Calculated properties

With PBEsol, we obtain for Cl on the F site (ClF) in CrNiF6 (R-3) (substituted fraction x = 1/24) a substitution energy of 2.35 eV.
Calculations on P on the O site (P_O) (site 6 of 8) in V3GaO8 (P1) (substituted fraction x = 1/24) with rMS-RPBEl (remark: doubtful: it includes the strain energy of another functional's geometry) yield a substitution energy of 5.65 eV.
With PET-OMat-S (machine-learned potential), we obtain for Y on the Sr site (YSr) in Sr2AuBiO6 (C2/m) (substituted fraction x = 1/10) a substitution energy of -2.17 eV.
With HSE06, we obtain for Al substituting for Sb (6-fold site) in Sb4Te3 (R-3m) (1 in 16) (remark: doubtful: it includes the strain energy of another functional's geometry) a substitution energy of -0.73 eV.
Calculations on Sr on the Ta site (SrTa) (7-fold site) in Ta3B4 (Immm) (substituted fraction x = 1/15) with N12 (remark: doubtful: it includes the strain energy of another functional's geometry) yield a substitution energy of 5.37 eV.
Calculations on Te on the I site (TeI) in Li3ClI2 (Imm2) (substituted fraction x = 1/10) with r2SCAN+D3(BJ)-ATM (remark: doubtful: it includes the strain energy of another functional's geometry) yield a substitution energy of 2.55 eV.
With MACE-MPA-0 (machine-learned potential), we obtain for Hf substituting for Zr in ScZrF6 (Fm-3m) (1 in 4) a substitution energy of -0.39 eV.
With vdW-DF-C09, we obtain for Pt on the Ta site (PtTa) (site 1 of 2) in 4Hb-TaS2 (substituted fraction x = 1/12) (remark: doubtful: it includes the strain energy of another functional's geometry) a substitution energy of 3.06 eV.
Calculations on W on the Hf site (WHf) in HfMnAu4 (P4/mmm) (substituted fraction x = 1/4) with PBEsol yield a substitution energy of 3.17 eV.
Calculations on Sb on the Te site (SbTe) in InGaSTe (P-6m2) (substituted fraction x = 1/8) with PET-OMat-S+D3(BJ) (machine-learned potential) yield a substitution energy of 1.06 eV.
Calculations on F on the O site (FO) (site 4 of 4) in LaBiO4 (P2_1/c) (substituted fraction x = 1/16) with r2SCAN+D4 yield a substitution energy of -1.52 eV.
With r²SCAN, we obtain for S on the Cl site (SCl) in Rb2TiCl4Br2 (I4/mmm) (substituted fraction x = 1/16) a substitution energy of 2.63 eV.
Calculations on Cd on the Zn site (CdZn) in Sc2RuZn4 (P4/nmm) (substituted fraction x = 1/16) with r2SCAN+rVV10 yield a substitution energy of 0.55 eV.
With HSE06, we obtain for Te on the P site (TeP) in MoPAs (C2/m) (substituted fraction x = 1/12) (remark: doubtful: it includes the strain energy of another functional's geometry) a substitution energy of 1.92 eV.
Calculations on Rb on the Cs site (RbCs) (site 1 of 2) in Cs3RhF6 (R-3) (substituted fraction x = 1/9) with r²SCAN yield a substitution energy of -0.20 eV.
Calculations on Zn substituting for Ni in TiCoNi2 (P4/mmm) (1 in 16) with PBEsol yield a substitution energy of 0.13 eV.
With optB88-vdW, we obtain for Sr on the Mo site (SrMo) in majindeite (Mg2Mo3O8) (substituted fraction x = 1/6) (remark: doubtful: it includes the strain energy of another functional's geometry) a substitution energy of 0.89 eV.
With MACE-MPA-0 (machine-learned potential), we obtain for Mo on the Hf site (MoHf) in Sc4Hf3TaN8 (R-3m) (substituted fraction x = 1/6) a substitution energy of 3.09 eV.
Calculations on Co on the Ni site (CoNi) in NiBiTe (Pmn2_1) (substituted fraction x = 1/8) with MACE-MPA-0 (machine-learned potential) yield a substitution energy of 0.26 eV.
With HSE06, we obtain for Pt substituting for Ag (6-fold site) in Ag2S (Cmcm) (1 in 16) a substitution energy of 0.96 eV.
With vdW-DF3-opt1, we obtain for Ge on the P site (GeP) in ordered InP0.5Sb0.5 (P3m1) (substituted fraction x = 1/9) (remark: doubtful: it includes the strain energy of another functional's geometry) a substitution energy of 0.51 eV.
With PBEsol, we obtain for Pd substituting for Ta (site 1 of 2) in SrTa4O11 (P6322) (1 in 8) a substitution energy of 10.76 eV.
Calculations on Pb on the Tl site (PbTl) in Tl2TeCl2Br4 (C2/m) (substituted fraction x = 1/8) with PBEsol yield a substitution energy of 0.91 eV.
With HSE06, we obtain for Ge on the Sb site (GeSb) (site 4 of 6) in In2GaAl3Sb6 (Pm) (substituted fraction x = 1/24) (remark: doubtful) a substitution energy of 1.07 eV.